Computed values

wurtzite-derived MgGeN2, +1% uniaxial strain along [010] by GGA-PBE => orientationally averaged effective hole mass (harmonic average) 0.566 m₀
monoclinic HfO2 [P21/c], -1% uniaxial strain along [010] by GGA-PBE (remark: doubtful) => orientationally averaged effective hole mass (harmonic average) 2.397 m₀
sinoite (Si2N2O) by r²SCAN => orientationally averaged effective hole mass (harmonic average) 2.430 m₀
BaAl2SnO6 [R32], at 2.5 GPa by GGA-PBEsol (remark: doubtful: the gap is so narrow that the bands may be inverted) => orientationally averaged effective hole mass (harmonic average) 1.003 m₀
CuPF4 [R-3m] by GGA-PBE (remark: doubtful) => orientationally averaged effective hole mass (harmonic average) 2.160 m₀
ordered Ge0.2Si0.8C [R3m] by WC => orientationally averaged effective hole mass (harmonic average) 0.587 m₀
Cd2ZnSSe2 [I-4m2] by GGA-PBEsol => orientationally averaged effective hole mass (harmonic average) 0.178 m₀
GaAlO3 [Cm], at 1.5 GPa by PBEsol+D3(BJ) (remark: doubtful) => orientationally averaged effective hole mass (harmonic average) 3.735 m₀
InGaAl2N4 [Pm] by DFT-LDA => orientationally averaged effective hole mass (harmonic average) 0.574 m₀
Cu2InAlO4 [C2/m], +0.5% uniaxial strain along [100] by GGA-PBE (remark: doubtful) => orientationally averaged effective hole mass (harmonic average) 3.017 m₀
MgSn5O6 [Cm] by GGA-PBE => orientationally averaged effective hole mass (harmonic average) 0.790 m₀
Al2BP3 [P3m1], on the lattice of Ga2BP3 by GGA-PBEsol => orientationally averaged effective hole mass (harmonic average) 0.343 m₀